First-principles data

r²SCAN gives the recoil ejection of HfF from the surface of hydroxylated monoclinic HfO2(001), with 7.6 bridging OH per nm², then modified (OH replaced by F: 0.9 per nm²) (HfF with its shared ligands kicked outward normal to the surface, its Hf bonded to 5 surface O atoms and its F atoms making 1 bonds to surface Hf, Hf 1.75 Å under the uppermost atom, 1.06 nm², 0 K) a mean length of its Hf-O bonds to the surface (before the kick) of 2.07 Å, a length of its F-Hf bond to the surface (before the kick) of 2.16 Å, a Hf-F bond length within the group (before the kick) of 2.10 Å, a total Bader charge of the group (before the kick) of 1.85 e, a Bader charge of the kicked Hf (before the kick) of 2.60 e and a mean Bader charge of the Hf bonded to it (before the kick) of 2.65 e.